Simulation summary

formula & theory & remark & result \\
\hline
lutetium monosulfide (100)/praseodymium(0001) interface & r2SCAN+rVV10 & - & work of separation 1.49 J/m²; shortest distance across the interface 2.85 angstrom; interfacial contact potential -0.966 eV \\
single-layer WSSe (S side down) supported on vanadium disulfide & r2SCAN+rVV10 & - & work per unit area to rigidly separate the interface 0.343 J/m²; interlayer spacing at the contact 3.14 angstrom; WF of the contact 5.69 eV; vacuum level (VL) shift due to the added sheet -0.933 eV \\
Ca₂AsI(10-11)/copper indium sulfide (110) interface & r2SCAN+rVV10 & - & work of separation 0.646 J/m²; shortest distance across the interface 2.66 angstrom; interface dipole potential step ΔV -1.17 eV \\
zirconium triselenide (001)/tin monoxide (001) interface & r2SCAN+rVV10 & - & work of separation 0.263 J/m²; shortest distance across the interface 3.93 angstrom; interface dipole potential step ΔV 0.424 eV \\
scandium oxybromide/germanium monosulfide vdW heterojunction & r2SCAN+rVV10 & - & interface binding energy 11.9 meV/Å²; d_int 3.43 angstrom; potential step due to the interface dipole -0.137 eV \\
lead iodide (0001) [4H polytype]/calcium dialuminate (11-1) interface & r2SCAN+rVV10 & - & work of separation 0.377 J/m²; shortest distance across the interface 2.18 angstrom; interface dipole potential step ΔV 0.763 eV \\
PtCoO₂(0001) on Ca₄As₂O(001) & r2SCAN+rVV10 with HSE06 band edges & this method failed a lab check: a barrier's change between two metals on one substrate & electron Schottky barrier 0.176 eV; hole Schottky barrier 1.68 eV \\
Fd-3m ZnFe2O4(110) on R-3 Ba2BiSbO6(11-20) & r2SCAN+rVV10 & - & work of separation 2.00 J/m²; shortest distance across the interface 1.97 angstrom; interface dipole potential step ΔV 0.847 eV \\